Simulation summary

* In-substituted wurtzite GaN (8.33% cation-site substitution), (0001) film at -1% biaxial strain, one quasi-random Ga44In4N48 cell, lowest unconstrained path found for polarization reversal in 48 formula units: DFT (PBEsol) (remark: not checked against measurements) energy barrier to polarisation reversal, ΔEb 117.0 meV per formula unit
* Pca2₁ Hf₀.₅Zr₀.₅O₂ with 6.25% Ca on cation sites, compensated by vacancies on 3.12% of O sites, (001) film at 0% biaxial strain, one quasi-random Hf15Zr15Ca2O62 cell, lowest unconstrained path found for polarization reversal in 32 formula units: DFT (PBEsol) (remark: not checked against measurements; the path passes a structure below both polar states) energy barrier to polarisation reversal, ΔEb 28.2 meV per formula unit
* polar o-ZrO₂ co-doped on the cation sublattice with Y (12.5%) and W (6.25%), stress-free, one quasi-random Zr26Y4W2O64 cell, lowest unconstrained path found for polarization reversal in 32 formula units: DFT (PBEsol) (remark: not checked against measurements; the path passes a structure below both polar states) energy barrier to polarisation reversal, ΔEb 14.0 meV per formula unit
* Pca2₁ HfO₂ with 6.25% Sc on cation sites, compensated by vacancies on 1.56% of O sites, (111) film at +1% biaxial strain, one quasi-random Hf30Sc2O63 cell, uniform polarization reversal through the tetragonal structure: HSE06 on r2SCAN+rVV10 geometries (remark: not checked against measurements; the tetragonal structure is distorted) energy barrier to polarisation reversal, ΔEb 61.2 meV per formula unit
* Zn and Sn co-doped wurtzite AlN (4.17% and 4.17% of cation sites, respectively), stress-free, one quasi-random Al44Zn2Sn2N48 cell, uniform polarization reversal through the layered hexagonal structure: r2SCAN+rVV10 (remark: not checked against measurements) energy barrier to polarisation reversal, ΔEb 248.9 meV per formula unit, end-point energy difference of the switching path (final minus initial) at fixed dopant arrangement 3.3 meV per formula unit, spontaneous polarization Ps (half the switched charge along c) 133.7 μC/cm2
* Mg and Sn co-doped wurtzite GaN (12.5% and 12.5% of cation sites, respectively), stress-free, one quasi-random Ga36Mg6Sn6N48 cell, uniform polarization reversal through the layered hexagonal structure: r2SCAN+rVV10 (remark: not checked against measurements) energy barrier to polarisation reversal, ΔEb 366.6 meV per formula unit, end-point energy difference of the switching path (final minus initial) at fixed dopant arrangement -1.9 meV per formula unit, spontaneous polarization Ps (half the switched charge along c) 127.6 μC/cm2
* orthorhombic (oIII, Pca2_1) Hf₀.₅Zr₀.₅O₂ with 3.12% of its oxygen sites left vacant without charge compensation, (111) film at 0% biaxial strain, one quasi-random Hf16Zr16O62 cell, uniform polarization reversal with the polar and spacer layers swapping roles: r2SCAN meta-GGA (remark: not checked against measurements) energy barrier to polarisation reversal, ΔEb 63.6 meV per formula unit, end-point energy difference of the switching path (final minus initial) at fixed dopant arrangement 15.8 meV per formula unit, spontaneous polarization Ps (half the switched charge along c) 52.7 μC/cm2
* B and Y co-doped wurtzite AlN (4.17% and 4.17% of cation sites, respectively), stress-free, one quasi-random Al44B2Y2N48 cell, lowest unconstrained path found for polarization reversal in 48 formula units: r2SCAN+rVV10 (remark: not checked against measurements) energy barrier to polarisation reversal, ΔEb 75.0 meV per formula unit
* 6.25 cat% Y-doped polar orthorhombic HfO₂ (Pca21) with charge-compensating vacancies on 1.56% of the oxygen sites and dopants sequentially filling neighboring cation layers perpendicular to the c axis, stress-free, Hf30Y2O63 cell, uniform polarization reversal with oxygen crossing the cation planes, through Pbcm: r2SCAN+rVV10 (remark: not checked against measurements) energy barrier to polarisation reversal, ΔEb 154.4 meV per formula unit, end-point energy difference of the switching path (final minus initial) at fixed dopant arrangement -0.1 meV per formula unit, spontaneous polarization Ps (half the switched charge along c) 66.2 μC/cm2
* Li and P co-doped wurtzite GaN (12.5% and 12.5% of cation sites, respectively), stress-free, one quasi-random Ga36Li6P6N48 cell, uniform polarization reversal through the layered hexagonal structure: DFT-LDA (remark: not checked against measurements) energy barrier to polarisation reversal, ΔEb 341.7 meV per formula unit, end-point energy difference of the switching path (final minus initial) at fixed dopant arrangement 46.9 meV per formula unit
* Ca-substituted wurtzite ZnO (8.33% cation-site substitution), (0001) film at +3% biaxial strain, one quasi-random Zn44Ca4O48 cell, lowest unconstrained path found for polarization reversal in 48 formula units: HSE06 on r2SCAN+rVV10 geometries (remark: not checked against measurements) energy barrier to polarisation reversal, ΔEb 40.5 meV per formula unit
* polar Pca2₁ phase of ZrO₂ with 12.5 cat.% Ti, (001) film at -2% biaxial strain, one quasi-random Zr28Ti4O64 cell, uniform polarization reversal through the tetragonal structure: DFT (PBEsol) (remark: not checked against measurements) energy barrier to polarisation reversal, ΔEb 51.5 meV per formula unit, end-point energy difference of the switching path (final minus initial) at fixed dopant arrangement 2.4 meV per formula unit, spontaneous polarization Ps (half the switched charge along c) 63.1 μC/cm2